DFT-r2SCAN predicts that BaIrO6Ta (P312) has a heat of formation of -2.3 eV per atom.

DFT-PBEsol predicts that BaIrO4Sr (Cmmm) has a heat of formation of -2.0 eV per atom.

DFT-PBEsol gives CsRhS2 (R3m) a heat of formation of -0.8 eV per atom.

rev-vdW-DF2 predicts that MgSn4N5 (Immm) (remark: doubtful: it includes the strain energy of another functional's geometry) has a heat of formation of 0.3 eV per atom.

DFT-HSE06 gives Be2CuScTe4 (I-42m) a heat of formation of -0.6 eV per atom.

DFT-HSE06 gives HfNi4S4 (I-42m) a heat of formation of -0.5 eV per atom.

DFT-PBEsol predicts that IPtSr2 (P21/m) has a heat of formation of -1.2 eV per atom.

DFT-HSE06 gives GaLuO3 (Imma) a heat of formation of -2.8 eV per atom.

DFT (LDA) gives MgRh2Si2Y (P-3m1) a heat of formation of -0.9 eV per atom.

AM05 predicts that AgAl2Te4 (P-42m) has a heat of formation of -0.3 eV per atom.

SevenNet-l3i5 (machine-learned potential) predicts that Ag3Cu2Sc6Zn (I4mm) has a heat of formation of -0.3 eV per atom.

DFT-r2SCAN gives CdCl6CsSc (P312) a heat of formation of -2.1 eV per atom.